DFT results

1. SiOCN glass (H atomic fraction 11%, model stoichiometry Si40O40N18C10H14), reaction Si-N + HCl → Si-Cl + H-N of one molecule with one Si-N bond, for a single 1.69 Å bond selected for its low transition-state energy, attacked Si coordinated by 2 O and 2 N, leaving N by 1 H and 2 Si at 117° and 135° to that bond: r2SCAN on r2SCAN+rVV10 geometries (remark: barely checked against measurements; the glass is a bond-switching model; probably about 0.2 eV too low, to judge by coupled cluster on molecules; the highest of 2 saddles; the attacked bond doesn't fully break; a higher saddle may lie on the way) transition-state energy (relative to the free gas and the empty glass) 0.52 eV, activation barrier (from the molecule's lowest state beside the bond) 0.81 eV
2. clean W(110), reaction Hf(NMe2)4 → C8H23HfN4* + H* (by C-H scission; Hf(NMe2)4 = tetrakis(dimethylamido)hafnium) at a full inhibitor layer of trimethylamine (bound by NMe3 → C3H8N* + ½ H2; 3.4 per nm²), less one molecule per cell,, A = 1.48 nm² per cell: rev-vdW-DF2//r2SCAN+rVV10 (remark: not checked against measurements) transition-state energy (relative to the separated reactants) 0.34 eV, activation barrier (from the adsorbed state) 1.07 eV, shift of the transition-state energy by the inhibitor (inhibited less uninhibited surface, each at its best site) 3.38 eV, reaction energy (from the separated reactants to the adsorbed products) -1.00 eV
3. hydroxylated m-ZrO2(-111) slab carrying 4.5 bridging OH per nm², reaction MoCl5 → MoCl4* + Cl* at a full inhibitor layer of butylphosphonic acid (bound by BuPO3H2 + OH* → PC4H10O3* + H2O; 4.5 per nm²), less one molecule per cell,, A = 1.33 nm² per cell: rev-vdW-DF2//r2SCAN+rVV10 (remark: not checked against measurements; an unconfirmed saddle; the reference layer relaxed to a lower form) transition-state energy (relative to the separated reactants) 1.10 eV, activation barrier (from the adsorbed state) 1.73 eV, shift of the transition-state energy by the inhibitor (inhibited less uninhibited surface, each at its best site) 3.58 eV
4. dried amorphous SiO2 surface exposing strained Si sites (free OH density 1.4 nm⁻²), reaction Ru(tmm)(CO)3 → Ru(tmm)(CO)2* + CO (Ru(tmm)(CO)3 = tricarbonyl(trimethylenemethane)ruthenium) at a full inhibitor layer of aniline (bound by aniline → C6H6N* + H*; 1.4 per nm²), less one molecule per cell,, A = 1.45 nm² per cell: HSE06-D3(BJ)//r2SCAN+rVV10 (remark: not checked against measurements; an unconfirmed saddle; one patch of a glass that a learned potential made; the slab has a lower form) transition-state energy (relative to the separated reactants) 1.16 eV, activation barrier (from the adsorbed state) 1.89 eV, shift of the transition-state energy by the inhibitor (inhibited less uninhibited surface, each at its best site) 0.01 eV
5. clean TiC(100) surface, reaction MoF6 → MoF4* + F* + F* (in which further bonds part too), A = 1.21 nm² per cell: r2SCAN+rVV10 (remark: this method missed its lab check on barriers; a lower path may exist; other bonds change too; the saddle covers only part of the step; the saddle may be that of another motion) transition-state energy (relative to the separated reactants) -3.70 eV, largest barrier from a minimum on the path itself 0.04 eV
6. clean Ru(0001), reaction RuCp2 → C10H9Ru* + H* (by C-H scission; RuCp2 = bis(cyclopentadienyl)ruthenium) at a full inhibitor layer of bis(dimethylamino)dimethylsilane (bound by SiMe2(NMe2)2 → SiC6H17N2* + ½ H2; 1.9 per nm²), A = 1.57 nm² per cell: r2SCAN+rVV10 (remark: not checked against measurements; an unconfirmed saddle; the inhibitors move aside, over an unknown barrier) transition-state energy (relative to the separated reactants) 0.59 eV, activation barrier (from the adsorbed state) 1.37 eV, shift of the transition-state energy by the inhibitor (inhibited less uninhibited surface, each at its best site) 2.67 eV
7. clean Mo(110), reaction [C6H12BO2]* + MoCl5 → Cl* + [C6H12BO2]MoCl4* at a full inhibitor layer of pinacolborane (bound by HBpin → BC6H12O2* + ½ H2; 2.6 per nm²), A = 1.54 nm² per cell: rev-vdW-DF2//r2SCAN+rVV10 (remark: not checked against measurements; from a constrained structure, not a true saddle) transition-state energy (relative to the separated reactants) 1.92 eV
8. amorphous Si3N4 with 4.3 NH2 and 4.3 NH per 100 Å² of surface, reaction Ru(tmm)(CO)3 → Ru(tmm)(CO)2* + CO (Ru(tmm)(CO)3 = tricarbonyl(trimethylenemethane)ruthenium) at a full inhibitor layer of butanoic acid (bound by nPrCOOH + NH2* → C4H7O2* + NH3; 4.3 per nm²), less one molecule per cell,, A = 1.16 nm² per cell: optB88-vdW//r2SCAN+rVV10 (remark: not checked against measurements; its edge-sharing tetrahedra may be unusually reactive; one patch of a glass that a learned potential made; the slab has a lower form) transition-state energy (relative to the separated reactants) 1.34 eV, activation barrier (from the adsorbed state) 2.11 eV, shift of the transition-state energy by the inhibitor (inhibited less uninhibited surface, each at its best site) 0.63 eV, reaction energy (from the separated reactants to the adsorbed products) 0.69 eV, reaction energy (from the separated reactants to the separated products) 0.81 eV
9. FSG (SiOF) with 7 at.% F (modeled as Si36F8O68), reaction Si-O + HCl → Si-Cl + H-O of one molecule with one Si-O bond, at one 1.62 Å bond picked for a low product, with the attacked Si bonded to 1 F and 3 O, and the leaving O to 2 Si at an angle of 135° to the bond: PBE0-D3(BJ) on r2SCAN+rVV10 geometries (remark: barely checked against measurements; the glass is a bond-switching model; probably about 0.2 eV too low, to judge by coupled cluster on molecules) transition-state energy (relative to the free gas and the empty glass) 1.23 eV, activation barrier (from the molecule's lowest state beside the bond) 1.61 eV
10. hydrogenated amorphous silicon carbonitride (SiCN:H) with 39% H (modelled as Si36N22C28H54), reaction Si-CH3 + HF → Si-F + CH4 of one molecule with one Si-CH3 bond, at one 1.87 Å bond picked as typical, with the attacked Si bonded to 1 H and 3 C, and the leaving C to 3 H and 1 Si at angles of 105°, 113° and 114° to the bond: PBE0-D3(BJ) on r2SCAN+rVV10 geometries (remark: barely checked against measurements; the glass is a bond-switching model; probably about 0.2 eV too low, to judge by coupled cluster on molecules) transition-state energy (relative to the free gas and the empty glass) 1.55 eV, activation barrier (from the molecule's lowest state beside the bond) 2.06 eV
11. a-HfO2 slab with 6.7 surface OH per nm², reaction MoCl5 → MoCl4* + Cl* at a full inhibitor layer of aniline (bound by aniline + OH* → C6H6N* + H2O; 4.2 per nm²), less one molecule per cell,, A = 1.19 nm² per cell: r2SCAN+rVV10 (remark: not checked against measurements; from a constrained structure, not a true saddle; one patch of a glass that a learned potential made) transition-state energy (relative to the separated reactants) -1.26 eV, activation barrier (from the adsorbed state) 0.59 eV, shift of the transition-state energy by the inhibitor (inhibited less uninhibited surface, each at its best site) 1.31 eV
12. clean Cu(111), reaction [C4H9S]* + Ru(tmm)(CO)3 → [C4H9S]Ru(tmm)(CO)2* + CO (Ru(tmm)(CO)3 = tricarbonyl(trimethylenemethane)ruthenium) at a full inhibitor layer of butanethiol (bound by BuSH → C4H9S* + ½ H2; 6.1 per nm²), less one molecule per cell,, A = 1.48 nm² per cell: r2SCAN+rVV10 (remark: not checked against measurements; a higher saddle may lie on the way; from a constrained structure, not a true saddle) transition-state energy (relative to the separated reactants) 2.38 eV, activation barrier (from the adsorbed state) 2.94 eV
13. Si(100)-2×1:H, with a single H on every dimer atom, reaction [C4H10O3P]* + Ru(tmm)(CO)3 → [C4H10O3P]Ru(tmm)(CO)2* + CO (Ru(tmm)(CO)3 = tricarbonyl(trimethylenemethane)ruthenium) at a full inhibitor layer of butylphosphonic acid (bound by BuPO3H2 + H* → PC4H10O3* + H2; 5.1 per nm²), less one molecule per cell,, A = 1.18 nm² per cell: r2SCAN+rVV10 (remark: not checked against measurements; from a constrained structure, not a true saddle) transition-state energy (relative to the separated reactants) 1.79 eV, activation barrier (from the adsorbed state) 2.41 eV
14. organosilicate glass (SiCOH) with 25% of the bridging O atoms replaced by CH2 (Si32C16O48H32 supercell), reaction Si-O + NH3 → Si-NH2 + H-O of one molecule with one Si-O bond, scission of a representative 1.64 Å bond, with 2 O and 2 C around the attacked silicon and 2 Si subtending 131° at the leaving oxygen: r2SCAN on r2SCAN+rVV10 geometries (remark: barely checked against measurements; the glass is a bond-switching model; probably about 0.2 eV too low, to judge by coupled cluster on molecules) transition-state energy (relative to the free gas and the empty glass) 2.26 eV, activation barrier (from the molecule's lowest state beside the bond) 2.32 eV
15. clean Pt(111), reaction Ru(tmm)(CO)3 → C7H5O3Ru* + H* (by C-H scission; Ru(tmm)(CO)3 = tricarbonyl(trimethylenemethane)ruthenium) at a full inhibitor layer of (dimethylamino)trimethylsilane (bound by SiMe3(NMe2) → SiC5H14N* + ½ H2; 1.8 per nm²), A = 1.67 nm² per cell: r2SCAN+rVV10 (remark: not checked against measurements; the inhibitors move aside, over an unknown barrier) transition-state energy (relative to the separated reactants) 0.73 eV, activation barrier (from the adsorbed state) 1.27 eV, shift of the transition-state energy by the inhibitor (inhibited less uninhibited surface, each at its best site) 3.76 eV
16. a-SiN:H ([H] = 20 at.%, cell composition Si44N62H26), reaction Si-N + H2 → Si-H + H-N of one molecule with one Si-N bond, one scissile bond of 1.88 Å selected for a low-lying transition state, with 4 N around the target Si and 3 Si around the leaving N, whose other bonds are at 119° and 129° to it: r2SCAN on r2SCAN+rVV10 geometries (remark: barely checked against measurements; the glass is a bond-switching model; probably about 0.2 eV too low, to judge by coupled cluster on molecules; counted from a lower form of the glass) transition-state energy (relative to the free gas and the empty glass) 1.38 eV
17. HfSiO4 (amorphous), reaction Hf-O + H2O → Hf-OH + H-O of one molecule with one Hf-O bond, one scissile bond of 2.1 Å selected for a low-lying transition state, with 5 O around the target Hf and 3 Hf around the leaving O, whose other bonds are at 97° and 108° to it: PBE0-D3(BJ) on r2SCAN+rVV10 geometries (remark: barely checked against measurements; a learned potential made the glass; probably about 0.2 eV too low, to judge by coupled cluster on molecules; the search is unsure in glasses with a metal; the attacked bond doesn't fully break) transition-state energy (relative to the free gas and the empty glass) -0.65 eV, activation barrier (from the molecule's lowest state beside the bond) 0.48 eV
18. clean TiN(100) surface, reaction [C4H9S]* + TiCl4 → Cl* + [C4H9S]TiCl3 at a full inhibitor layer of butanethiol (bound by BuSH → C4H9S* + ½ H2; 5.6 per nm²), less one molecule per cell,, A = 1.78 nm² per cell: r2SCAN+rVV10 (remark: not checked against measurements; from a constrained structure, not a true saddle; the reference layer relaxed to a lower form) transition-state energy (relative to the separated reactants) 0.42 eV
19. hydroxyl-terminated α-Al2O3(0001), 15.3 bridging OH per nm², reaction O-AlMe2* + O3 → O-AlMe(OOOMe)* (oxidant's insertion; following O-H* + AlMe3 → O-AlMe2* + CH4; the grafted Al is bonded to one O and one OH of the surface), A = 1.37 nm² per surface cell: RPBE//r2SCAN+rVV10 (remark: not checked against measurements; a barrierless path may exist; a lower path may exist; a spin crossing wasn't calculated; its electronic state is in doubt; one determinant describes ozone poorly) transition-state energy (relative to the separated reactants) -0.21 eV, reverse barrier 2.36 eV
20. bare WC(0001), ending in W, reaction MoCl5 → MoCl4* + Cl* at a full inhibitor layer of aniline (bound by aniline → C6H6N* + ½ H2; 3.4 per nm²), less one molecule per cell,, A = 0.88 nm² per cell: rev-vdW-DF2//r2SCAN+rVV10 (remark: not checked against measurements; from a constrained structure, not a true saddle; the true top may be higher) transition-state energy (relative to the separated reactants) -3.02 eV, activation barrier (from the adsorbed state) 0.45 eV
21. organosilicate glass (SiCOH) with two methyl groups to three Si (modelled as Si27C18O45H54), reaction Si-O + H2S → Si-SH + H-O of one molecule with one Si-O bond, at one 1.63 Å bond picked for a low transition state, with the attacked Si bonded to 4 O, and the leaving O to 2 Si at an angle of 126° to the bond: r2SCAN+rVV10 (remark: barely checked against measurements; the glass is a bond-switching model; probably about 0.2 eV too low, to judge by coupled cluster on molecules) transition-state energy (relative to the free gas and the empty glass) 1.39 eV, activation barrier (from the molecule's lowest state beside the bond) 1.77 eV
22. phosphorus-doped oxide (PSG) with 1 P per 8 Si (Si32P4O74 cell), reaction P-O + HF → P-F + H-O of one molecule with one P-O bond, for cleavage of one typical 1.56 Å bond between the P under attack (bound to 4 O) and the departing O (bound to 1 P and 1 Si, bond angle 143°): PBE0-D3(BJ) on r2SCAN+rVV10 geometries (remark: barely checked against measurements; the glass is a bond-switching model; other bonds change too; probably about 0.2 eV too low, to judge by coupled cluster on molecules; the highest of 3 saddles; the H passes by way of another atom; a higher saddle may lie on the way) transition-state energy (relative to the free gas and the empty glass) 1.05 eV, activation barrier (from the molecule's lowest state beside the bond) 1.58 eV
23. amorphous MoO3 with 4.1 OH/nm² (model of the native oxide on Mo), reaction Ru(tmm)(CO)3 → Ru(tmm)(CO)2* + CO (Ru(tmm)(CO)3 = tricarbonyl(trimethylenemethane)ruthenium) at a full inhibitor layer of acetic acid (bound by AcOH + OH* → C2H3O2* + H2O; 4.1 per nm²), less one molecule per cell,, A = 1.46 nm² per cell: r2SCAN+rVV10 (remark: not checked against measurements; a structure isn't fully relaxed; from a constrained structure, not a true saddle; one patch of a glass that a learned potential made; the reference layer relaxed to a lower form) transition-state energy (relative to the separated reactants) 1.21 eV, activation barrier (from the adsorbed state) 1.78 eV, shift of the transition-state energy by the inhibitor (inhibited less uninhibited surface, each at its best site) 0.05 eV
24. a-InGaZnO4 slab with 6.9 surface OH per nm², reaction O-H* + MoO2Cl2 → O-MoOCl2(OH)*, A = 1.16 nm² per cell: r2SCAN+rVV10 (remark: this method missed its lab check on barriers; a lower path may exist; one patch of a glass that a learned potential made; the slab has a lower form) transition-state energy (relative to the separated reactants) -1.23 eV